Computed values

Within r2SCAN meta-GGA, Ta3W2V (P4/mmm) (remark: without LO-TO splitting) is found to have a highest phonon wavenumber at q = 0 (without LO–TO splitting) of 237 cm⁻¹.

Within HSEsol, Zr2S (P6_3/mmc) (-1.5% [0001] uniaxial strain) (remark: without LO-TO splitting) is found to have a highest phonon wavenumber at q = 0 (without LO–TO splitting) of 349 cm⁻¹.

Within DFT (PBEsol), KIn2Cu3P2 (R-3m) (remark: without LO-TO splitting) is found to have a highest phonon wavenumber at q = 0 (without LO–TO splitting) of 353 cm⁻¹.

Mg2CuInSe4 (I-42m) was studied in PET-OMAD-S (machine-learned potential) (remark: without LO-TO splitting), where its highest phonon wavenumber at q = 0 (without LO–TO splitting) equals 286 cm⁻¹.

Within PET-OMat-S (machine-learned potential), Ca2RhPt3 (R-3m) (+4.5% shear deformation between [1-100] and [0001]) (remark: without LO-TO splitting) is found to have a highest phonon wavenumber at q = 0 (without LO–TO splitting) of 234 cm⁻¹.

Within DFT-LDA, MgNiCuZn (F-43m) (remark: without LO-TO splitting) is found to have a highest phonon wavenumber at q = 0 (without LO–TO splitting) of 343 cm⁻¹.

ordered SrS0.5Te0.5 (P4/mmm) (cell parameters taken from Ba2STe) was studied in SG4 (remark: without LO-TO splitting), where its highest phonon wavenumber at q = 0 (without LO–TO splitting) equals 130 cm⁻¹.

SrMg2TeO6 (R-3) (external pressure of 5 GPa) was studied in r2SCAN+D4 (remark: without LO-TO splitting), where its highest phonon wavenumber at q = 0 (without LO–TO splitting) equals 786 cm⁻¹.

Au3Ag3Al2 (P-62m) was studied in DFT (PBEsol) (remark: without LO-TO splitting), where its highest phonon wavenumber at q = 0 (without LO–TO splitting) equals 283 cm⁻¹.

Ti2NiAu (P4mm) (-1.2% biaxial strain in the (100) plane) was studied in r2SCAN meta-GGA (remark: without LO-TO splitting), where its highest phonon wavenumber at q = 0 (without LO–TO splitting) equals 305 cm⁻¹.

Within AM05, Sr2SiO4 (I4/mmm) (remark: without LO-TO splitting) is found to have a highest phonon wavenumber at q = 0 (without LO–TO splitting) of 606 cm⁻¹.

NbWAl (Imma) was studied in vdW-DF-cx (remark: without LO-TO splitting), where its highest phonon wavenumber at q = 0 (without LO–TO splitting) equals 531 cm⁻¹.

Within r2SCAN meta-GGA, CdPt5P (P4/mmm) (remark: without LO-TO splitting) is found to have a highest phonon wavenumber at q = 0 (without LO–TO splitting) of 323 cm⁻¹.

Within HSE06 hybrid DFT, YScIrZn (F-43m) (remark: without LO-TO splitting) is found to have a highest phonon wavenumber at q = 0 (without LO–TO splitting) of 220 cm⁻¹.

Ba2HFCl2 (P-4m2) (on the lattice of Sr2HFCl2) was studied in HSE12 (remark: without LO-TO splitting), where its highest phonon wavenumber at q = 0 (without LO–TO splitting) equals 967 cm⁻¹.

VWSe3Te (P3m1) (on the lattice of NbWSe3Te) was studied in r2SCAN+D3(BJ) (remark: without LO-TO splitting), where its highest phonon wavenumber at q = 0 (without LO–TO splitting) equals 340 cm⁻¹.

Within r2SCAN+rVV10, CoPtSe4 (P2/m) (+3% [010] uniaxial strain) (remark: without LO-TO splitting) is found to have a highest phonon wavenumber at q = 0 (without LO–TO splitting) of 281 cm⁻¹.

GaPOS3 (P1) was studied in MACE-MPA-0 (machine-learned potential) (remark: without LO-TO splitting), where its highest phonon wavenumber at q = 0 (without LO–TO splitting) equals 925 cm⁻¹.

Within DFT (PBEsol), ScAlO3 (R-3) (remark: without LO-TO splitting) is found to have a highest phonon wavenumber at q = 0 (without LO–TO splitting) of 688 cm⁻¹.

D03-ordered Fe3Al was studied in r2SCAN meta-GGA (remark: without LO-TO splitting), where its highest phonon wavenumber at q = 0 (without LO–TO splitting) equals 354 cm⁻¹.

TiTaWPt (P4mm) was studied in DFT (PBEsol) (remark: without LO-TO splitting), where its highest phonon wavenumber at q = 0 (without LO–TO splitting) equals 288 cm⁻¹.

RbNa2CuO2 (Pnnm) was studied in r2SCAN meta-GGA (remark: without LO-TO splitting), where its highest phonon wavenumber at q = 0 (without LO–TO splitting) equals 662 cm⁻¹.

Within DFT (PBEsol), CsNa2InCl6 (R3) (remark: without LO-TO splitting) is found to have a highest phonon wavenumber at q = 0 (without LO–TO splitting) of 264 cm⁻¹.

Within r2SCAN meta-GGA, MgCdZnSe3 (Imm2) (remark: without LO-TO splitting) is found to have a highest phonon wavenumber at q = 0 (without LO–TO splitting) of 310 cm⁻¹.